First-principles data

bare Ru(0001), tetrakis(tert-butoxo)hafnium adsorbed on a full inhibitor layer of bis(dimethylamino)dimethylsilane (bound by SiMe2(NMe2)2 → SiC6H17N2* + ½ H2; 1.9 per nm²), less one molecule per cell,, 1.57 nm² cell by r²SCAN+rVV10 → shortest hydrogen–ruthenium distance, from the molecule to the surface 2.71 Å, height of the precursor's Hf relative to the undisturbed layer's topmost non-H atom 2.0 Å, Bader net charge of the adsorbate -0.11 e
monoclinic (P21/c) Hf0.5Zr0.5O2 with Mn on 3.12% of the cation sites and compensating vacancies on 1.56% of the O sites, stress-free, one quasi-random Zr16Hf15MnO63 cell by DFT-LDA → mean static k value at fixed strain 18.3, smallest eigenvalue of the static εr tensor at zero strain change 15.3, intermediate principal static κ at fixed strain 19.1, greatest principal value of the static relative permittivity tensor at zero strain change 20.6
NH2⁻ + SnCl(NH2)2 fragmentation channel of gas-phase SnCl(NH2)3⁻ by ωB97M-V//ωB97X-D3(BJ) (remark: not checked against measurements) → fragmentation energy at 0 K 3.24 eV
OH-terminated amorphous HfO2 (6.7 OH nm⁻²), reaction OH* + CF3COOH → O2CCF3* + H2O, 1.19 nm² cell, gas at 10 Pa by transition-state theory on HSE06-D3(BJ)//r²SCAN+rVV10 (remark: not checked against measurements; an upper limit; one patch of a glass that a learned potential made; with estimated vibrations) → Arrhenius-form activation energy for release of the gaseous product from the surface at 250 °C 0.59 eV, log10 k in s⁻¹ for the product desorption step at 250 °C 10.1